When Be₁₀Mn₄MgAs₁₀ [No. 12] is calculated with r2SCAN, the density is 4.59 g/cm³, the energy above competing phases is 17 meV/atom and the cohesive energy is 3.55 eV/atom.

When Zn4B6O13 [I-43m] (temperature: 300) is calculated with Boltzmann equation in r2SCAN, the mean width of the phonons, as a share of their frequency, at 300 K by the Boltzmann equation in r2SCAN is 0.84 %.

When the (101) face of V₄CeO₁₂ [No. 125] is calculated with r2SCAN (remark: perhaps lowered by a distortion), the surface energy is 0.4 J/m².

When GaBi₂AsTe₆ [No. 146] is calculated with r2SCAN+rVV10, the formation energy is -0.2 eV per atom.